Calculated properties

Compound & Space group & Theory & Result \\
\hline
Sc2La3Ge3 & P6_3/mcm, hexagonal & r²SCAN & electrons per atom (filled shells, La 5d) 2.2; band centre from the Fermi level (filled shells, La 5d) -1.87 eV; electrons per atom (filled shells, La 4f) 0.1; band centre from the Fermi level (filled shells, La 4f) -1.39 eV; electrons per atom (filled shells, Sc 3d) 1.7; band centre from the Fermi level (filled shells, Sc 3d) -1.35 eV \\
VAgK2Cl6 & C2/m, monoclinic & r2SCAN+U+rVV10 & energy above hull 22 meV/atom; density 2.93 g/cm³ \\
CeLaLi2Se4 & P2/m, monoclinic & r2SCAN+rVV10 & magnetisation 0.058 T \\
Au2Y3Ge4 & C2/m, monoclinic & r²SCAN & interband ε2 (0.5 eV) 44; interband ε2 (0.75 eV) 33; interband ε2 (1 eV) 29; interband ε2 (1.25 eV) 21; interband ε2 (1.5 eV) 21; interband ε2 (2 eV) 19 \\
GaCuY2 & P2_1/m, monoclinic & r²SCAN & quadrupole coupling size (Ga) 12.1 MHz; highest NQR line (Ga) 6.69 MHz \\
Hg3(BO3)2 & R-3c & r2SCAN+rVV10 & bulk over shear modulus 2.64; longitudinal sound speed 3.09 km/s; transverse sound speed 1.55 km/s; mean sound speed 1.74 km/s; Debye temperature 219 K; minimum lattice thermal conductivity 0.61 W/(m K) \\
Sn8CuY4 & Pmm2, orthorhombic & r²SCAN & mean Bader basin volume (Y) 17.4 Å³; mean Bader basin volume (Cu) 16.9 Å³; mean Bader basin volume (Sn) 30.3 Å³ \\
La4C5 & Pbam, orthorhombic & r²SCAN & mean Bader basin volume (La) 23.6 Å³; mean Bader basin volume (C) 16.9 Å³ \\